First-principles data

An O atom (bonded to 1 In, 1 Ga and 1 Zn; 3.44 Å from the defect) at interstitial H (charge -1; as H on metal; nearest metals Zn at 1.7 Å, Zn at 1.8 Å, Zn at 1.9 Å, In at 3.3 Å and In at 3.3 Å) in a-In–Ga–Zn–O with cation ratio In:Ga:Zn = 5:1:3 was studied in DFT-r2SCAN (remark: not checked against measurements; a learned potential made the glass; usually not the lowest form at this charge; without the cell's charged background, about 0.2 eV higher per unit of positive charge; with the core hole its sign may differ), where its initial-state O 1s binding-energy shift (relative to its element's mean in the defect-free film) equals -0.55 eV and its initial-state O 1s binding-energy shift (relative to the same atom without the defect) equals 0.09 eV.